Formula; Symmetry; Functional; Cell volume per atom [Å3/atom]
Br2 Cl1 Cs1 Sc1; P4/mmm; PET-MAD-S 1.6 (machine-learned potential); 30.4